| crystal | symmetry | case | method | lowest optical phonon at the zone centre (negative if imaginary) [cm⁻¹] |
|---|---|---|---|---|
| PbCdSSe | R3m | - | BLYP | 22.73 |
| Co9Mn5 | P3m1 | - | PET-OMat-S (machine-learned potential) | 38.89 |
| AuCl | P63mc | - | PBE+D3 | -71.25 |
| BN | Fmm2 | +2% uniaxial strain along [010], other dimensions held | rev-vdW-DF2 | 748.1 |
| HfZrS2Se2 | - | freestanding sheet, -1% in-plane biaxial strain | PET-OMat-S+D3(BJ) (machine-learned potential) | 51.62 |
| GeScSbS4 | I-4m2 | - | PET-MAD-S 1.6 (machine-learned potential) | -181.9 |
| SnSi5 | P3m1 | - | PET-OMat-S (machine-learned potential) | 66.29 |
| KTlBr2 | P-3m1 | - | r2SCAN meta-GGA | 37.13 |